K3AgZn2Se4 [Cm, monoclinic] by LDA → energy of formation -0.8 eV/atom
Cs4Mg2Pb2As3P [Fmm2] by r2SCAN → energy of formation -0.5 eV/atom
SrMg3Ag2 [P6/mmm, hexagonal] by TPSS (remark: doubtful: it includes the strain energy of another functional's geometry) → energy of formation -0.2 eV/atom
BeAl2SiN4 [I-42m, tetragonal] by PBEsol → energy of formation -1.4 eV/atom
Nb3C2 [P4/mbm] by PBEsol → energy of formation -0.3 eV/atom
SrLuAgS3 [Cmcm, orthorhombic] by HSE06 → energy of formation -1.7 eV/atom
SrCu2Ga [R-3m, rhombohedral] by PBEsol → energy of formation -0.2 eV/atom
CsLiMgO2 [C2/m] by r2SCAN+D3(BJ)-ATM (remark: doubtful: it includes the strain energy of another functional's geometry) → energy of formation -2.1 eV/atom
Cd2Mg2HgZnS6 [Cm, monoclinic] by HSE06 → energy of formation -1.0 eV/atom
CaAuAs [P6_3mc, hexagonal] by r2SCAN (remark: doubtful: it includes the strain energy of another functional's geometry) → energy of formation -1.0 eV/atom
Fr2RbBiH5F [I4mm] by PET-MAD-S 1.6 (machine-learned potential) → energy of formation -0.5 eV/atom
NbNiGe [P4/nmm, tetragonal] by WC (remark: doubtful: it includes the strain energy of another functional's geometry) → energy of formation -0.5 eV/atom
YPdZn2Al [Imm2] by HSE06 → energy of formation -0.6 eV/atom
CaNi3ZnAl [P2/m, monoclinic] by HSE06 → energy of formation -0.3 eV/atom
Sc3BiSe4Te2 [Cm, monoclinic] by MACE-MPA-0 (machine-learned potential) (remark: doubtful: it includes the strain energy of another functional's geometry) → energy of formation -1.2 eV/atom
Ba2Cu3S5 [Cmmm, orthorhombic] by MACE-MPA-0 (machine-learned potential) → energy of formation -0.9 eV/atom